| Crystal | Symmetry | Theory | Result |
|---|---|---|---|
| Mg4Pd9Al24 | P-1 | r²SCAN | n(Pd 4d) per atom summed over filled states 9.3; barycentre of the filled part of the Pd 4d band referenced to the Fermi energy -4.56 eV; n(Al 3p) per atom summed over filled states 2.3; barycentre of the filled part of the Al 3p band referenced to the Fermi energy -3.70 eV |
| Co4AlGe3 | R3 | r²SCAN | n(Ge 4p) per atom summed over filled states 2.9; barycentre of the filled part of the Ge 4p band referenced to the Fermi energy -4.95 eV |
| Ca2AgPaS5 | Cmc21 | r2SCAN+rVV10 | n(Ag 4d) per atom summed over filled states 9.8; Ag 4d-band center vs. VBM (occupied states) -3.30 eV; n(Pa 6d) per atom summed over filled states 2.7; n(Pa 5f) per atom summed over filled states 1.7; Pa 5f-band center vs. VBM (occupied states) -1.41 eV; n(S 3p) per atom summed over filled states 4.8 |
| Ca2CuZn4Si3 | P-4m2 | r²SCAN | n(Cu 3d) per atom summed over filled states 9.8; barycentre of the filled part of the Cu 3d band referenced to the Fermi energy -3.00 eV; n(Zn 3d) per atom summed over filled states 9.9; barycentre of the filled part of the Zn 3d band referenced to the Fermi energy -7.79 eV; n(Si 3p) per atom summed over filled states 4.1; barycentre of the filled part of the Si 3p band referenced to the Fermi energy -3.03 eV |
| K2Sb2Te3Se | P1 | r2SCAN+rVV10 | n(K 3p) per atom summed over filled states 6.0; K 3p-band center vs. VBM (occupied states) -13.45 eV; n(Sb 5s) per atom summed over filled states 1.9; Sb 5s-band center vs. VBM (occupied states) -8.48 eV; n(Sb 5p) per atom summed over filled states 2.7; n(Te 5s) per atom summed over filled states 1.8 |
| alpha-Sn2P2O7 | P21/c | r²SCAN | n(O 2p) per atom summed over filled states 4.9; O 2p-band center vs. VBM (occupied states) -4.13 eV |
| C19H15N2P | P-1 | r2SCAN+rVV10 | n(N 2p) per atom summed over filled states 3.8; N 2p-band center vs. VBM (occupied states) -4.66 eV |
| PtAsS4 | C2/m | r2SCAN+rVV10 | n(Pt 5d) per atom summed over filled states 8.2; barycentre of the filled part of the Pt 5d band referenced to the Fermi energy -5.07 eV; n(As 4s) per atom summed over filled states 1.8; barycentre of the filled part of the As 4s band referenced to the Fermi energy -11.41 eV; n(As 4p) per atom summed over filled states 2.6; n(S 3p) per atom summed over filled states 4.4 |